cubic GaP, interstitial As (Asᵢ), charge state -1, free-carrier scattering neglected
functional: PBEsol (partly with r²SCAN force constants) + T-matrix and Boltzmann transport
remark: the same calculation in r2SCAN missed its lab check on dopants that give free carriers; the defect's scattering is probably a little low; rough, as it's largely extrapolated to long waves; from a small supercell, whose images affect the defect strongly
300 K lattice thermal conductivity at a defect density of 1E21 cm-3: 7.10 W/(m K)

H₁₂Si₁₀₈ model of a-Si:H with 10% H, reaction Si-H + CH3OH → Si-OCH3 + H2 of one molecule with one Si-H bond, d(Si–H) = 1.5 Å, site selected for a low-lying TS, Si attacked (Si–H 1.50 Å, Si–Si 2.35, 2.45, 2.49 Å), H leaving (bonded to 1 Si)
functional: PBE0-D3(BJ) on r²SCAN+rVV10 geometries
remark: not checked against measurements; a learned potential made the glass; some cells of the glass have a lower form; counted from a lower form of the glass
E(pre-reaction complex) − E(empty glass) − E(free molecule): -0.49 eV

the reaction SiH3OCH(CH3)2* → CH3CH(CH3)O* + SiH3* on Si/Ti-terminated C54-TiSi2(131) (axes a < b < c)
functional: RPBE//rev-vdW-DF2
remark: no saddle, as the path falls straight to the products; the top lies below the separated reactants or products
forward barrier on the proposed reaction coordinate, measured from the adsorbed reactant: -0.02 eV
peak energy of the proposed reaction pathway with respect to the gaseous reactant: -0.73 eV

pristine W(110), F atom (in F3W; bonded to W) of the adsorbed product of the step WF4* → WF3* + F* (earlier: WF6 dissociates at its bond to F, then the fragment gives F to the face), surface coverage 0.88 nm⁻²
functional: r²SCAN on r²SCAN+rVV10 geometries
remark: the product may have lower forms
ground-state q_Bader(F): -0.65 e
F Bader charge (core-hole state, incl. hole charge): 0.01 e
Bader electrons gained by the adsorbate upon core-hole creation (overestimates the charge transfer): 0.94

wurtzite AlN, C-for-N substitution (CN), q = +5, C relaxed into a vacancy–C_i-like complex, phonon–electron scattering omitted, n_def = 1 × 10^20 cm^-3, directional avg.
functional: PBEsol (partly with r²SCAN force constants) + T-matrix and Boltzmann transport
remark: the same calculation in r2SCAN missed its lab check on dopants that give free carriers
lattice thermal conductivity at 300 K with defect scattering from the mass difference only: 312 W/(m K)

CuCl (110) surface, reaction Cu* + Cl* + H2O(g) → Cu vacancy + Cu(OH)(g) + HCl(g) at a top Cu atom (originally bonded to 3 Cl), 1.60 nm^2 surface supercell
functional: r²SCAN+rVV10
remark: this method missed its lab check on which materials etch; the whole slab distorted, so it may not be the real surface
overall reaction energy per atom removed: 4.29 eV

zinc-blende GaAs (space group F-43m), interstitial Au, charge +1, atom: As with 4 Ga at 2.45 to 2.67 Å and 1 Au at 2.55 Å, 2.5 Å from the defect
functional: r²SCAN ΔSCF
remark: such values missed their lab check; one k-point can split like atoms by about 0.3 eV
As 3d core-level binding energy shift from the defect-free crystal: 0.27 eV
initial-state contribution to the As 3d core-level shift relative to the perfect crystal: 0.41 eV
final-state contribution to the As 3d core-level shift relative to the perfect crystal: -0.14 eV

amorphous SiC:H dielectric whose H atomic fraction is 42% (represented by Si₄₀C₄₄H₆₀), reaction Si-CH3 + HBr → Si-Br + CH4 of one molecule with one Si-CH3 bond, one 1.87 Å Si–C bond chosen for a low transition state, attacked Si bonded to 1 H and 3 C, leaving C bonded to 3 H and 1 Si at 107°, 112° and 114° to the bond
functional: r²SCAN+rVV10
remark: not checked against measurements; the glass is a bond-switching model
E(pre-reaction complex) − E(empty glass) − E(free molecule): 0.06 eV

amorphous In-Zn oxide (In:Zn = 1:3), O atom (bonded to 4 Zn; 2.97 Å from the defect) at an O vacancy with one H 2.2 Å away (charge -1; as H on metal; the missing O was bonded to 1 In and 3 Zn; the metals nearest to the vacant site are Zn at 1.6 Å, In at 1.9 Å, Zn at 2.1 Å, Zn at 2.2 Å and Zn at 3.2 Å)
functional: r2SCAN
remark: not checked against measurements; a learned potential made the glass; the structure isn't a minimum in HSE06; it may ionize in a larger cell; metals trap two of the electrons, and in HSE06 such forms are almost never as stable as charge +1; without the cell's charged background, about 0.2 eV higher per unit of positive charge; with the core hole its sign may differ
O 1s BE shift (initial state only) vs. mean O BE of the defect-free film: -0.14 eV
initial-state O 1s core-level binding energy shift relative to the same atom in the defect-free structure: -0.11 eV

overall reaction TaF₅(g) + (13/4) SiH₂Cl₂(g) = TaSi₂(s) + (5/4) SiF₄(g) + (13/2) HCl(g)
functional: rev-vdW-DF2
remark: this method missed its lab check, putting depositions too far uphill
reaction energy (electronic): 2.26 eV
reaction Gibbs energy at 200 °C with all gaseous species at partial pressures of 1 bar: 0.40 eV
reaction Gibbs energy at 300 °C with all gaseous species at partial pressures of 1 bar: 0.03 eV
reaction Gibbs energy at 400 °C with all gaseous species at partial pressures of 1 bar: -0.34 eV

amorphous In-Ga-Zn-O (In:Ga:Zn = 1:3:6), Ga atom (bonded to 4 O; 3.11 Å from the defect) at an O vacancy (charge +2; the missing O was bonded to 1 Ga and 3 Zn; nearest metals Zn at 2.2 Å, Ga at 2.3 Å, Zn at 2.5 Å, Zn at 2.6 Å and Ga at 3.1 Å)
functional: HSE06 on r²SCAN geometries
remark: such values missed their lab check; a learned potential made the glass; includes a lasting rearrangement of the glass
⁷¹Ga NMR quadrupolar coupling parameter C_Q: -19.0 MHz

O₂ interstitial in amorphous Ga-Zn oxide with a cation ratio of Ga:Zn = 5:1, next to a void, where at charge 0 it settles as molecular O₂ in the triplet state, both O atoms lacking bonds to metal cations
functional: HSE06 (relaxed in HSE06)
remark: a learned potential made the glass; not checked against measurements, and a related check on crystals missed; one site in one model
U_eff: 0.35 eV